Formula  Symmetry  Method  Remark  Energy relative to the 2H phase [meV/atom]
tungsten(IV) sulfide  Pa-3  DFT-LDA  doubtful: it includes the strain energy of another functional's geometry  651.7